Relaxed structures from a DFT study of Pt on Si's site at the perfect screw dislocation in Si (Fd-3m)

They can include metastable forms and reference structures, such as a clean host or a free molecule. Learned potentials proposed many of the starting structures, and made any amorphous part.

The defect in the dipole's cell (PtSi575, charge -2), relaxed in r2SCAN:
576
Lattice="20.3435 -18.8596 1.9249 19.8426 18.8596 -1.9245 0 0 15.3992" pbc="T T T"
Si 28.891 9.811 -0.947
Si 13.276 8.975 -0.695
Si 26.658 9.067 -0.72
Si 13.276 6.617 -0.633
Si 15.497 9.777 -0.554
Si 24.409 13.005 -0.565
Si 17.76 5.876 -0.466
Si 24.435 5.928 -0.529
Si 19.978 6.683 -0.452
Si 19.968 9.04 -0.491
Si 22.191 9.844 -0.53
Si 15.493 12.135 -0.515
Si 22.184 12.202 -0.476
Si 17.712 12.936 -0.438
Si 17.789 3.521 -0.327
Si 17.684 15.291 -0.297
Si 19.9 16.104 -0.279
Si 15.738 0.362 -0.033
Si 39.045 0.379 0.028
Si 19.848 18.456 -0.032
Si 5.597 0.437 0.085
Si 28.792 0.503 0.308
Si 13.513 -2.816 0.359
Si 5.489 2.782 0.36
Si 34.522 3.465 0.4
Si 26.807 -2.709 0.458
Si 32.305 2.638 0.526
Si 11.325 -3.702 0.646
Si 7.721 3.507 0.607
Si 11.309 -6.022 0.721
Si 7.712 5.882 0.698
Si 29.124 -6.707 0.804
Si 30.016 6.662 0.857
Si 30.023 9.023 0.93
Si 9.926 6.655 1.039
Si 9.923 9.02 0.956
Si 9.057 -6.689 1.052
Si 31.335 -5.943 1.146
Si 27.77 5.981 1.187
Si 12.152 9.781 1.186
Si 25.545 9.846 1.249
Si 31.16 -3.602 1.322
Si 12.204 2.677 1.339
Si 27.762 3.653 1.271
Si 14.405 5.849 1.337
Si 25.543 12.211 1.311
Si 6.762 -2.67 1.386
Si 16.628 6.648 1.433
Si 23.322 6.707 1.408
Si 16.619 9.006 1.387
Si 23.315 9.064 1.378
Si 18.841 9.808 1.434
Si 14.368 12.923 1.396
Si 4.542 -3.492 1.512
Si 25.565 2.791 1.527
Si 14.423 3.489 1.484
Si 21.101 5.904 1.48
Si 18.831 12.164 1.481
Si 21.05 12.968 1.472
Si 33.431 -2.824 1.601
Si 10.288 -0.554 1.603
Si 18.915 2.734 1.631
Si 21.127 3.547 1.611
Si 21.02 15.322 1.616
Si 25.51 0.436 1.839
Si 33.422 -0.475 1.862
Si 16.786 -0.434 1.949
Si 23.347 -0.385 1.908
Si 35.661 0.344 1.94
Si 2.197 0.415 1.915
Si 12.407 0.352 1.88
Si 18.993 0.384 1.899
Si 6.677 -0.344 2.031
Si 19.153 -16.128 2.191
Si 21.366 -15.312 2.208
Si 21.298 -3.54 2.2
Si 16.84 -2.787 2.183
Si 23.515 -2.728 2.239
Si 21.348 -12.957 2.334
Si 19.095 -6.702 2.334
Si 21.314 -5.895 2.34
Si 14.627 -3.593 2.29
Si 35.645 2.694 2.279
Si 4.366 3.576 2.286
Si 16.882 -12.224 2.377
Si 23.566 -12.154 2.406
Si 16.88 -9.865 2.425
Si 23.566 -9.797 2.433
Si 19.102 -9.059 2.379
Si 14.637 -5.948 2.419
Si 28.072 -3.499 2.379
Si 14.659 -13.03 2.471
Si 25.785 -6.638 2.485
Si 10.158 -2.777 2.514
Si 12.415 -9.093 2.626
Si 25.785 -8.991 2.563
Si 12.421 -6.744 2.632
Si 28.011 -5.854 2.649
Si 31.16 3.47 2.571
Si 8.816 2.864 2.653
Si 31.154 5.838 2.707
Si 28.854 0.479 2.852
Si 8.713 0.557 2.932
Si 28.893 9.824 2.908
Si 7.934 -5.87 3.043
Si 11.059 5.851 3.031
Si 32.491 -6.723 3.095
Si 28.93 2.813 3.106
Si 7.948 -3.5 3.162
Pt 30.153 -2.74 3.249
Si 11.064 3.484 3.174
Si 13.28 6.645 3.221
Si 26.664 6.707 3.165
Si 13.27 9.009 3.155
Si 26.663 9.066 3.152
Si 24.438 5.929 3.329
Si 15.498 9.788 3.295
Si 22.188 9.837 3.317
Si 15.488 12.146 3.331
Si 24.405 12.995 3.273
Si 17.753 5.87 3.381
Si 19.973 6.677 3.394
Si 19.965 9.034 3.356
Si 22.182 12.195 3.371
Si 17.709 12.944 3.413
Si 34.677 -3.58 3.469
Si 3.389 -2.721 3.493
Si 15.562 2.697 3.465
Si 17.779 3.513 3.517
Si 24.459 3.576 3.452
Si 36.9 -2.782 3.563
Si 22.248 2.765 3.555
Si 17.679 15.301 3.552
Si 19.894 16.107 3.574
Si 26.782 -0.35 3.697
Si 3.242 -0.38 3.829
Si 36.866 -0.429 3.803
Si 15.609 0.354 3.824
Si 22.303 0.414 3.822
Si 39.076 0.384 3.847
Si 19.829 18.458 3.841
Si 13.385 -0.463 3.926
Si 20.111 -0.403 3.851
Si 5.409 0.434 3.903
Si 32.472 0.354 3.92
Si 22.498 -16.094 4.106
Si 18.023 -15.353 4.148
Si 17.965 -3.571 4.12
Si 20.178 -2.756 4.095
Si 24.721 -3.487 4.2
Si 13.496 -2.808 4.208
Si 5.477 2.795 4.21
Si 18.007 -12.994 4.281
Si 24.695 -12.928 4.332
Si 20.229 -12.184 4.268
Si 20.227 -9.825 4.306
Si 22.451 -9.017 4.344
Si 15.761 -6.729 4.332
Si 22.452 -6.656 4.286
Si 17.98 -5.926 4.253
Si 26.994 -2.672 4.276
Si 30.399 -0.618 4.318
Si 34.519 3.488 4.266
Si 13.54 -12.246 4.442
Si 15.761 -9.086 4.365
Si 24.679 -5.848 4.374
Si 32.296 2.684 4.42
Si 26.919 -12.14 4.499
Si 13.542 -9.892 4.505
Si 26.922 -9.78 4.506
Si 11.263 -3.529 4.462
Si 7.662 3.687 4.491
Si 29.153 -6.632 4.648
Si 11.269 -5.904 4.557
Si 7.675 6.008 4.56
Si 29.149 -9.002 4.741
Si 30.021 6.645 4.696
Si 9.928 9.047 4.797
Si 30.021 9.01 4.772
Si 9.053 -6.671 4.909
Si 9.925 6.684 4.878
Si 31.384 -5.877 4.961
Si 27.808 5.87 5.04
Si 12.148 9.825 5.039
Si 31.447 -3.51 5.074
Si 27.823 3.492 5.137
Si 25.529 9.867 5.095
Si 6.771 -2.701 5.205
Si 12.213 2.646 5.216
Si 14.405 5.836 5.181
Si 16.62 9.004 5.233
Si 23.309 9.065 5.228
Si 25.529 12.222 5.163
Si 4.548 -3.507 5.348
Si 14.431 3.472 5.336
Si 21.094 5.906 5.328
Si 16.627 6.644 5.282
Si 23.312 6.708 5.256
Si 18.843 9.807 5.281
Si 18.836 12.165 5.327
Si 14.375 12.932 5.252
Si 21.057 12.971 5.32
Si 33.643 -2.774 5.438
Si 25.587 2.779 5.374
Si 8.694 0.531 5.452
Si 18.906 2.736 5.474
Si 21.118 3.551 5.454
Si 21.032 15.328 5.461
Si 25.709 0.436 5.648
Si 6.575 -0.375 5.735
Si 23.482 -0.376 5.747
Si 33.684 -0.419 5.74
Si 18.972 0.384 5.722
Si 16.782 -0.437 5.751
Si 2.195 0.412 5.813
Si 35.845 0.383 5.794
Si 12.305 0.321 5.873
Si 19.167 -16.124 6.033
Si 21.327 -3.529 6.041
Si 16.834 -2.787 6.019
Si 21.379 -15.315 6.051
Si 14.624 -3.598 6.132
Si 23.557 -2.719 6.075
Si 35.687 2.719 6.122
Si 4.361 3.572 6.141
Si 21.359 -12.958 6.181
Si 16.886 -12.212 6.23
Si 19.106 -9.05 6.23
Si 19.105 -6.693 6.185
Si 21.326 -5.885 6.189
Si 14.664 -13.015 6.332
Si 23.579 -12.153 6.254
Si 16.884 -9.855 6.276
Si 23.576 -9.795 6.282
Si 25.803 -6.644 6.34
Si 14.636 -5.952 6.26
Si 12.409 -9.092 6.448
Si 25.803 -9.008 6.41
Si 12.412 -6.735 6.434
Si 28.059 -3.486 6.373
Si 8.824 2.754 6.358
Si 28.028 -5.85 6.523
Si 10.163 -2.885 6.507
Si 31.124 3.481 6.459
Si 31.137 5.85 6.567
Si 28.89 9.811 6.75
Si 10.271 -0.578 6.78
Si 30.386 -0.539 6.778
Si 7.917 -5.866 6.901
Si 11.041 5.853 6.868
Si 32.482 -6.662 6.958
Si 7.914 -3.5 7.042
Si 30.293 -2.853 6.976
Si 11.033 3.484 6.993
Si 26.652 6.716 6.963
Si 13.273 8.988 6.984
Si 26.656 9.067 6.972
Si 28.913 2.761 7.101
Si 13.274 6.627 7.055
Si 15.497 9.78 7.142
Si 24.408 13.004 7.134
Si 17.758 5.878 7.232
Si 24.436 5.923 7.168
Si 19.977 6.683 7.246
Si 19.967 9.04 7.209
Si 22.189 9.844 7.169
Si 15.494 12.137 7.18
Si 22.183 12.203 7.224
Si 34.731 -3.577 7.348
Si 3.41 -2.724 7.335
Si 15.579 2.704 7.321
Si 24.452 3.568 7.291
Si 17.715 12.936 7.262
Si 36.933 -2.775 7.44
Si 22.239 2.764 7.393
Si 17.789 3.523 7.37
Si 17.707 15.29 7.411
Si 19.915 16.105 7.426
Si 32.424 0.342 7.629
Si 22.296 0.409 7.62
Si 13.572 -0.457 7.744
Si 3.37 -0.38 7.687
Si 20.088 -0.404 7.673
Si 26.677 -0.369 7.701
Si 36.88 -0.426 7.706
Si 15.737 0.362 7.665
Si 39.068 0.39 7.725
Si 19.853 18.456 7.671
Si 5.596 0.437 7.783
Si 20.176 -2.755 7.93
Si 22.492 -16.093 7.966
Si 18.052 -15.329 7.993
Si 17.96 -3.565 7.962
Si 28.781 0.554 8.044
Si 18.022 -12.978 8.128
Si 20.24 -12.176 8.113
Si 22.449 -6.661 8.137
Si 17.975 -5.921 8.099
Si 24.664 -3.503 8.07
Si 13.51 -2.816 8.055
Si 5.488 2.782 8.058
Si 34.534 3.483 8.103
Si 24.695 -12.931 8.191
Si 20.233 -9.821 8.153
Si 15.757 -9.082 8.216
Si 22.453 -9.017 8.191
Si 15.755 -6.725 8.181
Si 24.672 -5.86 8.223
Si 26.887 -2.696 8.2
Si 32.317 2.666 8.239
Si 13.527 -12.23 8.295
Si 11.324 -3.703 8.344
Si 7.72 3.505 8.305
Si 26.91 -12.129 8.397
Si 13.528 -9.866 8.353
Si 26.914 -9.777 8.385
Si 11.308 -6.023 8.419
Si 7.713 5.88 8.395
Si 29.15 -6.665 8.517
Si 29.149 -9.028 8.602
Si 30.014 6.67 8.556
Si 30.022 9.029 8.629
Si 9.927 6.652 8.736
Si 9.925 9.015 8.653
Si 9.056 -6.689 8.75
Si 31.362 -5.891 8.874
Si 27.76 6.007 8.882
Si 12.159 9.76 8.879
Si 25.545 9.844 8.946
Si 31.362 -3.522 9.006
Si 12.203 2.677 9.034
Si 27.744 3.689 8.962
Si 14.404 5.85 9.027
Si 25.544 12.21 9.01
Si 6.759 -2.671 9.087
Si 16.627 6.649 9.131
Si 23.321 6.705 9.104
Si 16.616 9.006 9.086
Si 23.315 9.063 9.076
Si 18.839 9.807 9.134
Si 14.374 12.912 9.098
Si 4.538 -3.493 9.213
Si 25.56 2.795 9.228
Si 14.422 3.49 9.177
Si 21.101 5.902 9.178
Si 18.829 12.163 9.183
Si 21.048 12.967 9.174
Si 33.589 -2.796 9.267
Si 10.287 -0.554 9.303
Si 18.913 2.735 9.327
Si 21.126 3.545 9.306
Si 21.017 15.32 9.327
Si 25.5 0.436 9.531
Si 33.495 -0.452 9.559
Si 16.785 -0.433 9.646
Si 23.336 -0.382 9.605
Si 2.2 0.413 9.617
Si 12.407 0.353 9.578
Si 18.992 0.385 9.592
Si 35.713 0.365 9.639
Si 6.674 -0.345 9.731
Si 19.163 -16.118 9.889
Si 21.374 -15.306 9.907
Si 21.287 -3.54 9.892
Si 16.84 -2.786 9.875
Si 23.496 -2.724 9.927
Si 21.354 -12.951 10.033
Si 19.096 -6.7 10.032
Si 21.314 -5.894 10.037
Si 14.627 -3.591 9.985
Si 35.661 2.709 9.979
Si 4.364 3.57 9.986
Si 16.888 -12.215 10.077
Si 23.571 -12.149 10.104
Si 16.882 -9.859 10.124
Si 23.571 -9.791 10.133
Si 19.104 -9.056 10.077
Si 14.637 -5.945 10.117
Si 14.665 -13.017 10.172
Si 25.794 -6.629 10.195
Si 28.042 -3.493 10.248
Si 10.158 -2.777 10.213
Si 12.415 -9.09 10.326
Si 25.79 -8.984 10.266
Si 12.421 -6.741 10.331
Si 31.153 3.486 10.275
Si 28.029 -5.861 10.38
Si 8.815 2.86 10.351
Si 31.152 5.85 10.408
Si 28.789 0.57 10.543
Si 8.71 0.554 10.632
Si 28.893 9.827 10.608
Si 7.934 -5.87 10.742
Si 11.059 5.844 10.728
Si 32.506 -6.752 10.792
Si 28.902 2.875 10.805
Si 7.947 -3.5 10.862
Si 30.24 -2.768 10.932
Si 11.064 3.479 10.871
Si 13.283 6.629 10.918
Si 26.66 6.715 10.867
Si 13.274 8.989 10.853
Si 26.662 9.072 10.854
Si 24.435 5.933 11.028
Si 15.496 9.782 10.999
Si 22.188 9.836 11.016
Si 15.485 12.14 11.039
Si 24.407 12.993 10.974
Si 17.752 5.869 11.079
Si 19.972 6.675 11.093
Si 19.965 9.032 11.056
Si 22.182 12.194 11.07
Si 17.704 12.941 11.118
Si 34.709 -3.593 11.179
Si 3.387 -2.725 11.2
Si 15.56 2.699 11.162
Si 17.777 3.512 11.215
Si 24.449 3.579 11.151
Si 36.919 -2.785 11.274
Si 22.24 2.767 11.255
Si 17.66 15.296 11.275
Si 19.881 16.103 11.288
Si 26.752 -0.337 11.412
Si 3.24 -0.383 11.533
Si 20.101 -0.402 11.548
Si 36.879 -0.431 11.51
Si 15.61 0.356 11.522
Si 22.292 0.417 11.52
Si 13.385 -0.463 11.625
Si 5.407 0.43 11.605
Si 32.493 0.357 11.59
Si 39.084 0.383 11.552
Si 19.824 18.454 11.55
Si 22.498 -16.097 11.806
Si 18.036 -15.343 11.848
Si 17.953 -3.571 11.814
Si 20.161 -2.755 11.785
Si 24.63 -3.492 11.913
Si 13.498 -2.807 11.906
Si 30.372 -0.55 11.856
Si 5.473 2.788 11.911
Si 18.012 -12.987 11.981
Si 24.69 -12.936 12.032
Si 20.232 -12.181 11.968
Si 20.225 -9.824 12.005
Si 22.447 -9.021 12.043
Si 15.76 -6.728 12.03
Si 22.44 -6.662 11.986
Si 17.977 -5.926 11.95
Si 26.845 -2.669 12.019
Si 34.519 3.487 11.963
Si 13.54 -12.24 12.142
Si 15.761 -9.084 12.065
Si 24.66 -5.854 12.075
Si 32.296 2.682 12.11
Si 26.913 -12.156 12.199
Si 13.542 -9.887 12.205
Si 26.911 -9.802 12.206
Si 11.265 -3.528 12.161
Si 7.66 3.676 12.192
Si 11.27 -5.903 12.256
Si 7.67 5.995 12.261
Si 29.139 -9.049 12.448
Si 29.139 -6.692 12.368
Si 30.018 6.651 12.399
Si 9.924 9.013 12.503
Si 30.021 9.014 12.473
Si 9.053 -6.669 12.609
Si 9.922 6.658 12.581
Si 31.391 -6.028 12.697
Si 27.802 5.883 12.748
Si 31.396 -3.71 12.787
Si 27.809 3.508 12.849
Si 12.152 9.763 12.751
Si 25.53 9.867 12.8
Si 6.773 -2.703 12.907
Si 12.213 2.645 12.916
Si 14.405 5.834 12.885
Si 16.62 9 12.936
Si 23.309 9.067 12.928
Si 25.53 12.222 12.865
Si 14.431 3.47 13.037
Si 21.093 5.906 13.028
Si 16.628 6.641 12.983
Si 23.312 6.71 12.957
Si 18.843 9.806 12.982
Si 18.835 12.164 13.028
Si 14.359 12.915 12.961
Si 21.057 12.97 13.02
Si 4.551 -3.509 13.051
Si 33.576 -2.818 13.103
Si 25.574 2.79 13.077
Si 8.695 0.528 13.153
Si 18.904 2.736 13.175
Si 21.115 3.551 13.157
Si 21.032 15.326 13.165
Si 33.653 -0.459 13.422
Si 6.576 -0.377 13.437
Si 18.97 0.384 13.422
Si 25.681 0.447 13.358
Si 16.78 -0.436 13.451
Si 23.458 -0.374 13.45
Si 2.191 0.408 13.518
Si 35.819 0.357 13.489
Si 12.307 0.32 13.573
Si 19.167 -16.127 13.735
Si 21.277 -3.534 13.742
Si 16.834 -2.787 13.721
Si 21.379 -15.318 13.753
Si 14.624 -3.598 13.832
Si 23.485 -2.72 13.778
Si 35.673 2.699 13.819
Si 4.357 3.565 13.842
Si 21.356 -12.962 13.881
Si 16.885 -12.214 13.93
Si 19.102 -9.054 13.93
Si 19.095 -6.698 13.885
Si 21.313 -5.89 13.888
Si 14.663 -13.015 14.032
Si 23.574 -12.161 13.954
Si 16.881 -9.857 13.976
Si 23.566 -9.806 13.981
Si 25.78 -6.664 14.036
Si 14.637 -5.952 13.96
Si 27.983 -3.507 14.045
Si 12.409 -9.09 14.149
Si 25.791 -9.025 14.108
Si 12.412 -6.733 14.135
Si 8.824 2.751 14.061
Si 28 -5.876 14.218
Si 10.166 -2.885 14.207
Si 31.119 3.475 14.152
Si 31.135 5.846 14.265
Si 30.356 -0.61 14.375
Si 10.273 -0.579 14.479
Si 7.917 -5.866 14.602
Si 30.224 -2.924 14.622
Si 11.042 5.846 14.574
Si 32.492 -6.749 14.677
Si 7.917 -3.5 14.743
Si 11.033 3.477 14.697
Si 26.655 6.716 14.676
Si 28.914 2.735 14.794
Si 3.409 -2.724 15.036
Si 15.578 2.705 15.024
Si 24.45 3.575 14.998
Si 34.625 -3.593 15.063
Si 22.238 2.766 15.097
Si 36.859 -2.789 15.151
Si 32.381 0.307 15.294
Si 22.289 0.412 15.33
Si 13.573 -0.458 15.444
Si 3.371 -0.38 15.389
Si 20.083 -0.404 15.377
Si 26.66 -0.372 15.396
Si 36.848 -0.438 15.412
Si 20.165 -2.755 15.642
Si 22.487 -16.099 15.668
Si 18.041 -15.343 15.692
Si 17.952 -3.567 15.669
Si 24.606 -3.519 15.743
Si 18.014 -12.989 15.828
Si 20.233 -12.185 15.814
Si 22.432 -6.672 15.835
Si 17.973 -5.923 15.802
Si 24.687 -12.94 15.892
Si 20.224 -9.83 15.853
Si 15.755 -9.085 15.917
Si 22.444 -9.028 15.891
Si 15.753 -6.728 15.882
Si 24.65 -5.873 15.917
Si 13.525 -12.234 15.995
Si 26.902 -12.144 16.097
Si 13.526 -9.868 16.053
Si 26.9 -9.797 16.083
Si 29.133 -9.06 16.298
